BiNi2BP2O10 [P21/m] was studied in r2SCAN+U shifted to the HSE06 gap, where its direct optical absorption onset E_onset at 1 μm⁻¹ equals 5.57 eV, its calculated energy difference ΔE (absorption onset minus band gap) equals 0.21 eV, its direct optical absorption onset E_onset at 10 μm⁻¹ equals 6.02 eV, its direct optical absorption coefficient α at λ = 589 nm equals 0.00 per μm and its ideal PCE at 0.5 μm absorber thickness (direct transitions only) equals 0.0 %.

Within DFT-r2SCAN, V2LiSe4 [C2/m] is found to have an average net Bader charge per Li atom of 0.90 e, an average net Bader charge per V atom of 1.40 e and an average net Bader charge per Se atom of -0.93 e.

Within DFT-r2SCAN, the 119Sn Mössbauer spectrum of SrAu11Sn [C2/m] is found to have a δ(Sn) relative to CaSnO3 or SnO2 of 1.72 mm/s, a quadrupolar splitting for Sn of 1.08 mm/s, a V_zz(Sn) of -12.2 ×10²¹ V/m² and a tin electric field gradient (EFG) asymmetry parameter of 0.65.

Within DFT-r2SCAN, CuMn2Sr2As2O2 [I-4m2] is found to have an on-site magnetic moment m_As of 0.06 μB and an on-site magnetic moment m_O of 0.05 μB.

Within DFT-r2SCAN, Al2GaMg [P4/mmm] is found to have a density of states at the Fermi energy of 0.31 per eV per atom.

Zr2MgSe4 [P2/m] was studied in DFT-r2SCAN, where its reflection dip wavelength λ_dip equals 730 nm and its dip reflectivity R_dip equals 12 %.

Within DFT-r2SCAN, IrCoFeNb [Pmmm] is found to have a niobium 4d occupation number per atom of 4.3, a mean energy of the filled niobium 4d states measured from the Fermi level of -3.39 eV, an iron 3d occupation number per atom of 6.7, a mean energy of the filled iron 3d states measured from the Fermi level of -2.69 eV, a cobalt 3d occupation number per atom of 7.8 and a mean energy of the filled cobalt 3d states measured from the Fermi level of -1.95 eV.

Cr2Ba2OSe2F2 [I4/mmm] was studied in DFT-r2SCAN, where its V_zz(Ba) equals -1.22 ×10²¹ V/m², its barium electric field gradient (EFG) asymmetry parameter equals 0.00, its absolute value of the nuclear quadrupole coupling constant of barium equals 6.94 MHz, its highest pure quadrupole resonance frequency of barium equals 3.47 MHz, its V_zz(Cr) equals 6.06 ×10²¹ V/m² and its chromium electric field gradient (EFG) asymmetry parameter equals 0.13.

Within DFT-r2SCAN, Ag15Pt [P-6m2] is found to have an unscreened plasma energy of the conduction electrons of 7.03 eV, a minimum unscreened plasma energy over polarizations of 6.61 eV, a localized surface plasmon resonance quality factor −ε_1/ε_2 at 633 nm of 2.3, an opaque-surface solar absorptance α_sol of 16 %, a visible light transmittance of a 10 nm film of 46 % and a spectral extent of optical hyperbolicity of 0.00 eV.

SnRuU [P-62m] was studied in DFT-r2SCAN, where its modulus of elasticity in shear equals 47.4 GPa, its Young's modulus equals 127 GPa, its lateral contraction ratio ν equals 0.34, its density equals 12.2 g/cm^3, its inverse volume compressibility equals 134 GPa and its A^U equals 0.19.

Within DFT-r2SCAN, Np3SrBa2N8 [R3m] is found to have a m_e* in the ab plane of 3.1 m_e and an electron m* (∥ c) of 34 m_e.

Bi4Au2Sr [Cmmm] was studied in r2SCAN+rVV10, where its real part of the dielectric constant at a wavelength of 633 nm equals -14 and its imaginary relative permittivity (2nk) at 633 nm equals 13.